Simulation summary

Formula & System & Functional & Remark & Shortest bond from adsorbate O to surface Ti [Å] \\
\hline
H$_{2}$O on the clean TiN(111) surface, Ti-terminated & adsorbed without dissociation, 1.08/nm² & vdW-DF2 & at best metastable, as a reacted form is lower in r2SCAN+rVV10 & 2.25 \\